{"formula": "NbMn", "sg": "Pm-3m", "xc": "r2SCAN meta-GGA", "formation energy [eV per atom]": 0.02}
{"formula": "Li2Ni3Co3TiO9", "sg": "P31m", "xc": "r2SCAN meta-GGA", "magnetic moment [μB per atom]": 0.17}
{"formula": "orthorhombic Ga2Se3", "xc": "HSE06+D3", "magnetic moment [μB per atom]": 0.00}
{"formula": "BeTe", "sg": "F-43m", "case": "(110) surface", "xc": "r2SCAN meta-GGA", "surface energy [J/m²]": 0.45}
{"formula": "Ag3Zn3In", "sg": "I4mm", "xc": "r2SCAN meta-GGA", "magnetic moment [μB per atom]": 0.00}
{"formula": "anticotunnite Li2O", "xc": "Boltzmann equation in the hybrid HSE06", "share of the lattice thermal conductivity that is tunnelling between modes at 300 K by the Boltzmann equation in HSE06 [%]": 31.11, "ratio of the best direction's lattice thermal conductivity to the worst's at 300 K by the Boltzmann equation in HSE06": 1.18, "lattice thermal conductivity in its worst direction at 300 K by the Boltzmann equation in HSE06 [W/(m K)]": 3.50, "mean width of the phonons, as a share of their frequency, at 300 K by the Boltzmann equation in HSE06 [%]": 7.45, "mean lattice thermal conductivity at 300 K by the Boltzmann equation in HSE06 [W/(m K)]": 3.84, "mean lattice thermal conductivity in HSE06 at 300 K in grains of 20 nm [W/(m K)]": 3.1}
{"formula": "Tl2Ta2SiBAsO12", "sg": "P212121", "xc": "r2SCAN meta-GGA", "shear modulus [GPa]": 63, "Young's modulus [GPa]": 161}
{"formula": "Ca2RuPdH6", "sg": "Fm-3m", "xc": "HSE06 hybrid DFT", "computed least direct gap [eV]": 1.99}